Calculated properties

Formula	Symmetry	Method	Result
As4 Co6 La1	P-6m2	r²SCAN	per-atom electron population of the occupied La(5d) states 2.5; per-atom electron population of the occupied La(4f) states 0.3; lanthanum 4f band centre (filled states only, Fermi level at zero) -2.02 eV; per-atom electron population of the occupied Co(3d) states 7.9; cobalt 3d band centre (filled states only, Fermi level at zero) -2.07 eV; per-atom electron population of the occupied As(4s) states 1.6
Ca3 N6 Np1 Pu2	C2/m	r²SCAN	per-atom electron population of the occupied Pu(5f) states 5.0; plutonium 5f band centre (filled states only, Fermi level at zero) -1.43 eV; per-atom electron population of the occupied N(2p) states 4.1; nitrogen 2p band centre (filled states only, Fermi level at zero) -2.93 eV
Ir1 La4 P1 S2	P2/m	r²SCAN+rVV10	per-atom electron population of the occupied P(3p) states 3.8; phosphorus 3p band centre (filled states only, Fermi level at zero) -2.47 eV; per-atom electron population of the occupied S(3p) states 4.6; sulfur 3p band centre (filled states only, Fermi level at zero) -4.23 eV
Bi2 F8 Sr1	C2/m	r²SCAN	per-atom electron population of the occupied Bi(6s) states 1.9; Bi 6s-band center vs. VBM (occupied states) -7.11 eV; per-atom electron population of the occupied Bi(6p) states 0.9; Bi 6p-band center vs. VBM (occupied states) -4.19 eV; per-atom electron population of the occupied F(2p) states 5.7; F 2p-band center vs. VBM (occupied states) -2.77 eV
As1 C2 In1 Sc4	P-6m2	r²SCAN	per-atom electron population of the occupied Sc(3d) states 1.7; per-atom electron population of the occupied In(5s) states 1.3; indium 5s band centre (filled states only, Fermi level at zero) -4.81 eV; per-atom electron population of the occupied In(5p) states 2.3; indium 5p band centre (filled states only, Fermi level at zero) -1.80 eV; per-atom electron population of the occupied C(2p) states 3.5
C14H12Cl2Cu2N6	C2/c	r²SCAN+rVV10	per-atom electron population of the occupied Cu(3d) states 9.7; Cu 3d-band center vs. VBM (occupied states) -0.84 eV; per-atom electron population of the occupied C(2p) states 2.6; C 2p-band center vs. VBM (occupied states) -6.17 eV; per-atom electron population of the occupied N(2p) states 2.7; N 2p-band center vs. VBM (occupied states) -6.20 eV
C2 Ga1 Sc4 Sn1	P-6m2	r²SCAN	per-atom electron population of the occupied Sc(3d) states 1.7; per-atom electron population of the occupied Ga(4s) states 1.4; gallium 4s band centre (filled states only, Fermi level at zero) -5.36 eV; per-atom electron population of the occupied Ga(4p) states 2.3; gallium 4p band centre (filled states only, Fermi level at zero) -1.46 eV; per-atom electron population of the occupied Sn(5s) states 1.5
Cr4 Se8 Sn1	F-43m	r²SCAN	per-atom electron population of the occupied Cr(3d) states 4.7; chromium 3d band centre (filled states only, Fermi level at zero) -1.92 eV; per-atom electron population of the occupied Sn(5s) states 1.3; tin 5s band centre (filled states only, Fermi level at zero) -8.28 eV; per-atom electron population of the occupied Sn(5p) states 1.9; per-atom electron population of the occupied Se(4p) states 4.5
Cs3HSe2O8	C2/c	r²SCAN	per-atom electron population of the occupied O(2p) states 4.9; O 2p-band center vs. VBM (occupied states) -1.69 eV
YMnSi	Pnma	r²SCAN	per-atom electron population of the occupied Y(4d) states 2.2; yttrium 4d band centre (filled states only, Fermi level at zero) -2.23 eV; per-atom electron population of the occupied Mn(3d) states 5.6; manganese 3d band centre (filled states only, Fermi level at zero) -3.05 eV; per-atom electron population of the occupied Si(3p) states 3.4; silicon 3p band centre (filled states only, Fermi level at zero) -2.67 eV
Ag5 Se2 Te1	I4/mmm	r²SCAN+rVV10	per-atom electron population of the occupied Se(4p) states 4.8; selenium 4p band centre (filled states only, Fermi level at zero) -3.09 eV
SrIrF6·2H2O	P2_1/c	r²SCAN	per-atom electron population of the occupied Ir(5d) states 6.4; Ir 5d-band center vs. VBM (occupied states) -3.25 eV; per-atom electron population of the occupied O(2p) states 5.1; O 2p-band center vs. VBM (occupied states) -4.70 eV; per-atom electron population of the occupied H(1s) states 0.3; H 1s-band center vs. VBM (occupied states) -7.83 eV
N1 Sc3 Se1	Cmcm	r²SCAN	per-atom electron population of the occupied Sc(3d) states 1.8; scandium 3d band centre (filled states only, Fermi level at zero) -2.10 eV; per-atom electron population of the occupied N(2p) states 4.2; nitrogen 2p band centre (filled states only, Fermi level at zero) -4.17 eV; per-atom electron population of the occupied Se(4p) states 4.6; selenium 4p band centre (filled states only, Fermi level at zero) -5.28 eV
Bi2 Nb1 Ti5	I4/mmm	r²SCAN	per-atom electron population of the occupied Ti(3d) states 2.9; titanium 3d band centre (filled states only, Fermi level at zero) -1.28 eV; per-atom electron population of the occupied Nb(4d) states 4.5; niobium 4d band centre (filled states only, Fermi level at zero) -1.46 eV; per-atom electron population of the occupied Bi(6s) states 1.6; bismuth 6s band centre (filled states only, Fermi level at zero) -11.92 eV
Cu5 O4 Rb3	P2_1/c	r²SCAN	per-atom electron population of the occupied Rb(4p) states 6.0; Rb 4p-band center vs. VBM (occupied states) -11.17 eV; per-atom electron population of the occupied Cu(3d) states 9.6; Cu 3d-band center vs. VBM (occupied states) -1.90 eV; per-atom electron population of the occupied O(2p) states 5.2; O 2p-band center vs. VBM (occupied states) -3.98 eV
Cs3 I8 Pb1 Tl3	R-3m	r²SCAN+rVV10	per-atom electron population of the occupied Cs(5p) states 6.0; Cs 5p-band center vs. VBM (occupied states) -7.51 eV; per-atom electron population of the occupied Tl(6s) states 2.0; Tl 6s-band center vs. VBM (occupied states) -3.62 eV; per-atom electron population of the occupied Tl(6p) states 0.9; per-atom electron population of the occupied Pb(6s) states 2.0
Ga1 Sr2 Zn3	Fmmm	r²SCAN	per-atom electron population of the occupied Zn(3d) states 10; zinc 3d band centre (filled states only, Fermi level at zero) -7.33 eV; per-atom electron population of the occupied Ga(4s) states 1.7; gallium 4s band centre (filled states only, Fermi level at zero) -5.95 eV; per-atom electron population of the occupied Ga(4p) states 3.5; gallium 4p band centre (filled states only, Fermi level at zero) -1.57 eV
EuMgPb	Pnma	r²SCAN	per-atom electron population of the occupied Eu(5d) states 1.6; europium 5d band centre (filled states only, Fermi level at zero) -2.59 eV; per-atom electron population of the occupied Eu(4f) states 6.9; europium 4f band centre (filled states only, Fermi level at zero) -0.33 eV; per-atom electron population of the occupied Pb(6s) states 1.5; lead 6s band centre (filled states only, Fermi level at zero) -8.85 eV
Pt3 W1	Pmmn	r²SCAN	per-atom electron population of the occupied W(5d) states 4.8; tungsten 5d band centre (filled states only, Fermi level at zero) -3.73 eV; per-atom electron population of the occupied Pt(5d) states 8.9; platinum 5d band centre (filled states only, Fermi level at zero) -4.17 eV
As4 Ba4 Ti1	P-43n	r²SCAN+rVV10	per-atom electron population of the occupied Ba(5p) states 6.0; Ba 5p-band center vs. VBM (occupied states) -13.05 eV; per-atom electron population of the occupied Ti(3d) states 2.8; Ti 3d-band center vs. VBM (occupied states) -1.38 eV; per-atom electron population of the occupied As(4s) states 1.8; As 4s-band center vs. VBM (occupied states) -9.18 eV
Co1 O24 P6 V5	P1	r²SCAN+U	per-atom electron population of the occupied O(2p) states 5.0; O 2p-band center vs. VBM (occupied states) -4.80 eV
O14 Pu3 Rb2 Se2	P-1	r²SCAN+U	per-atom electron population of the occupied Se(4p) states 2.1; Se 4p-band center vs. VBM (occupied states) -4.87 eV; per-atom electron population of the occupied O(2p) states 4.5; O 2p-band center vs. VBM (occupied states) -2.73 eV
Cu1 Ga3 La1	I4mm	r²SCAN	per-atom electron population of the occupied La(5d) states 2.2; lanthanum 5d band centre (filled states only, Fermi level at zero) -2.41 eV; per-atom electron population of the occupied La(4f) states 0.2; lanthanum 4f band centre (filled states only, Fermi level at zero) -1.69 eV; per-atom electron population of the occupied Cu(3d) states 9.7; copper 3d band centre (filled states only, Fermi level at zero) -3.51 eV
C14 Laves phase KAu2	P63/mmc	r²SCAN	per-atom electron population of the occupied K(3p) states 6.0; potassium 3p band centre (filled states only, Fermi level at zero) -14.88 eV; per-atom electron population of the occupied Au(5d) states 9.8; gold 5d band centre (filled states only, Fermi level at zero) -4.25 eV
ordered PtSe0.5S1.5	C2/m	r²SCAN+rVV10	per-atom electron population of the occupied Pt(5d) states 8.3; Pt 5d-band center vs. VBM (occupied states) -4.01 eV; per-atom electron population of the occupied Se(4p) states 4.3; Se 4p-band center vs. VBM (occupied states) -3.24 eV; per-atom electron population of the occupied S(3p) states 4.4; S 3p-band center vs. VBM (occupied states) -3.38 eV
La5CoSi2	Pbam	r²SCAN	per-atom electron population of the occupied La(5d) states 2.2; lanthanum 5d band centre (filled states only, Fermi level at zero) -1.64 eV; per-atom electron population of the occupied La(4f) states 0.2; lanthanum 4f band centre (filled states only, Fermi level at zero) -1.28 eV; per-atom electron population of the occupied Co(3d) states 7.9; cobalt 3d band centre (filled states only, Fermi level at zero) -1.80 eV
Ge1 La1 Pt1 Si2	I4mm	r²SCAN	per-atom electron population of the occupied La(5d) states 2.1; lanthanum 5d band centre (filled states only, Fermi level at zero) -3.61 eV; per-atom electron population of the occupied La(4f) states 0.2; lanthanum 4f band centre (filled states only, Fermi level at zero) -1.88 eV; per-atom electron population of the occupied Pt(5d) states 8.9; platinum 5d band centre (filled states only, Fermi level at zero) -4.86 eV
I5 Ni1 Rb2	I4mm	r²SCAN+U+rVV10	per-atom electron population of the occupied Rb(4p) states 6.0; rubidium 4p band centre (filled states only, Fermi level at zero) -10.53 eV; per-atom electron population of the occupied Ni(3d) states 8.5; nickel 3d band centre (filled states only, Fermi level at zero) -3.79 eV; per-atom electron population of the occupied I(5p) states 5.4; iodine 5p band centre (filled states only, Fermi level at zero) -1.87 eV
C15H14O2S	P-1	r²SCAN+rVV10	per-atom electron population of the occupied C(2p) states 2.8; C 2p-band center vs. VBM (occupied states) -5.04 eV; per-atom electron population of the occupied H(1s) states 0.6; H 1s-band center vs. VBM (occupied states) -5.80 eV; per-atom electron population of the occupied O(2p) states 4.6; O 2p-band center vs. VBM (occupied states) -4.22 eV
C10H14AuF3N5O2P	P-1	r²SCAN+rVV10	per-atom electron population of the occupied O(2p) states 4.7; O 2p-band center vs. VBM (occupied states) -3.29 eV; per-atom electron population of the occupied N(2p) states 3.8; N 2p-band center vs. VBM (occupied states) -4.96 eV; per-atom electron population of the occupied H(1s) states 0.6; H 1s-band center vs. VBM (occupied states) -5.81 eV
RhPt4Cu3	I4/mmm	r²SCAN	per-atom electron population of the occupied Rh(4d) states 8.3; rhodium 4d band centre (filled states only, Fermi level at zero) -2.71 eV; per-atom electron population of the occupied Pt(5d) states 9.0; platinum 5d band centre (filled states only, Fermi level at zero) -3.38 eV; per-atom electron population of the occupied Cu(3d) states 9.7; copper 3d band centre (filled states only, Fermi level at zero) -2.37 eV
Ca2 In1 O6 Rh1	P2_1/c	r²SCAN	per-atom electron population of the occupied In(5s) states 0.5; In 5s-band center vs. VBM (occupied states) -5.96 eV; per-atom electron population of the occupied In(5p) states 0.7; In 5p-band center vs. VBM (occupied states) -4.12 eV; per-atom electron population of the occupied Rh(4d) states 6.7; Rh 4d-band center vs. VBM (occupied states) -4.30 eV